Computed values

At the r2SCAN level, MgCu₆Al₈ (space group R3̄, no. 148) (remark: metallic, and in good metals electrons carry most of the heat) shows a K/μ of 1.71, a vl of 6.50 km s⁻¹, a shear sound velocity of 3.72 km s⁻¹, an average elastic wave velocity vm of 4.14 km s⁻¹, a Debye characteristic temperature of 502 K and a theoretical minimum κL of 1.3 W/m·K. At the r2SCAN level, Ca₂Pt₄GaSi₃ (space group P4̄m2, no. 115) (remark: metallic, and in good metals electrons carry most of the heat) shows a K/μ of 6.43, a vl of 4.12 km s⁻¹, a shear sound velocity of 1.48 km s⁻¹, an average elastic wave velocity vm of 1.68 km s⁻¹, a Debye characteristic temperature of 192 K and a theoretical minimum κL of 0.58 W/m·K. At the r2SCAN level, Ba₈GaGe₂ (space group C2/m, no. 12) shows a relative change in magnetic moment per unit volumetric strain, (dM/M)/(dV/V) of 0.35 and a bulk modulus B of 16.3 GPa. At the r2SCAN level, Au₄Ga₂Sn₅ (space group C2/m, no. 12) shows a main component Vzz of the EFG tensor at Ga of -2.96 ×10²¹ V/m², a Ga quadrupolar asymmetry parameter ηQ of 0.65, a modulus of the gallium nuclear quadrupole coupling e²Qq/h of 12.3 MHz and a highest NQR transition frequency for Ga of 6.55 MHz.